Simulation summary

As on Ga's site near the interface of Al2O3 on As-terminated In0.5Ga0.5As(001), 8.3 Å into the In0.5Ga0.5As from interface 1, the upper As-terminated (001) face of In0.5Ga0.5As against Al2O3 / HISS (remark: one site in one model; shallow levels aren't counted) / charge state with minimum formation energy at the In0.5Ga0.5As VBM: 2 e / favored charge state under n-type-limit conditions, EF = EC of In0.5Ga0.5As: 0.00 e
substitutional nitrogen impurity (N_O) in amorphous InGaZnO4 prepared by melt quenching at 3 K/ps, at an O site originally bonded to Zn at 1.96 Å, Ga at 2.02 Å, In at 2.19 Å, In at 2.26 Å / hybrid DFT (HSE06) (remark: a learned potential made the glass; not checked against measurements, and a related check on crystals missed; a single hole may be bound too weakly; one site in one model) / correlation energy U: -0.45 eV
Si(001) 2×1 surface without co-adsorbates, reaction CH3* + H* → CH4(g) (recombinative desorption) at the two atoms of one dimer (Si-CH3 and Si-H), 2.36 nm² cell / HSE06-D3(BJ)//r²SCAN+rVV10 (remark: not checked against measurements) / reaction energy ΔEr to the isolated products: 1.84 eV
one Pt atom on substrate-free graphene with a V6 hole (one C6 ring removed) and one H attached to each of its 6 rim atoms, where it lands / r²SCAN+rVV10 (remark: this method missed its lab check) / magnitude of z relative to the sheet midplane: 2.04 Å
β-Ga2O3 (C2/m), interstitial O next to interstitial O, charge +1, spin 1/2, about C1 symmetry, nucleus: O with 1 O at 1.43 Å and 1 Ga at 1.86 Å, part of the defect, 2.53 Å from the atom with the most spin / r²SCAN on HSE06 geometries (remark: this charge is never the stable one; in a test radical the isotropic part was over 25% off the all-electron value) / ¹⁷O isotropic hyperfine coupling constant: -2.19 MHz / axial component of the ¹⁷O hyperfine tensor, (A∥ − A_iso)/2: -4.94 MHz
wurtzite AlN (P63mc), O-vacancy pair (O_N–V_N), in its lowest form at each charge / DFT (r2SCAN) (remark: not checked against measurements) / relaxation volume of the defect with charge 0: -0.2 Å3 / slope of the defect formation energy versus biaxial strain in the (001) plane (tensile positive) for charge state 0: 47 meV/% / rate of change of the formation energy with uniaxial-stress tensile strain along [100], q = 0, lowest value over orientations: -13 meV/% / highest slope of formation energy vs. tensile strain among defect orientations, uniaxial stress along [100], charge 0: 77 meV/%
hydroxylated m-ZrO2(-111) with 4.5 bridging OH/nm², reaction O-H* + HfCp2Cl2 → O-Hf(C5H5)Cl2* + CpH (HfCp2Cl2 = dichlorobis(cyclopentadienyl)hafnium), 1.33 nm² cell, gas at 10 Pa / transition-state theory on r²SCAN+rVV10 (remark: this method missed its lab check on sticking probabilities; a higher saddle may lie on the way; a lower path may exist; other bonds change too; with estimated vibrations) / common logarithm of the rate coefficient for the reverse process (per second) at 250 °C: 9.0 / log10 of the reaction probability per impingement at T = 250 °C: -2.0
C6H6 adsorbed on Al-terminated Al3Ti(110) / r²SCAN+rVV10//rev-vdW-DF2 (remark: the same calculation in rev-vdW-DF2 missed its lab check) / chemisorption or physisorption energy (negative if bound): -0.52 eV / ΔE_form (ref. CH4(g) and H2(g)): 6.75 eV
oxidation of the Si-Si bond in the SiGe cluster model SiH(GeH3)(SiH3)-SiH3 by aqueous H2O2, 3 further explicit waters, etchant at 1 mol/L, multistep oxidation / PBE0-D3(BJ)/SMD//B3LYP-D4 (remark: this method missed its lab check) / overall free-energy barrier ΔG‡ (25 °C, largest climb from the reactants or any earlier minimum): 119.9 kJ mol⁻¹ / common logarithm of the transition-state theory (TST) rate per bond per second in 1 molar etchant at 25 °C: -8.2
H-transfer step from adsorbed SiHF3 to the Mo(110) surface, SiHF3* → SiF3* + H* / optB88-vdW//rev-vdW-DF2 (remark: the same calculation in rev-vdW-DF2 missed its lab check; it probably has a faster way to split; no saddle, as the path falls straight to the products) / energy barrier of the proposed pathway from the adsorbed reactant: 0.00 eV / apparent activation energy along the proposed path, relative to the reactant in the gas phase: -0.29 eV
cubic Al2Lu (Fd-3m), Lu antisite on the Al site / RPBE + defect scattering theory (remark: not checked against measurements) / specific residual resistivity (dilute limit): 35.1 μΩ cm per at.%
dissociation of adsorbed CH3NH2 into adsorbed CH3NH and an adsorbed H atom on Si-terminated MnP-type RhSi(011) (axes b < a < c) / r²SCAN+rVV10//rev-vdW-DF2 (remark: not checked against measurements) / reaction energy with each species adsorbed separately: 0.08 eV